{"compound": "MnPd4Cu4", "space_group": "I4/mmm, No. 139", "system": "(100) facet, 7.9 Å film", "method": "DFT-PBEsol", "average nearest-neighbour interatomic distance [angstrom]": 2.532, "extent of the slab's atomic coordinates along the surface normal [angstrom]": 6.602, "smallest interatomic separation [angstrom]": 2.485}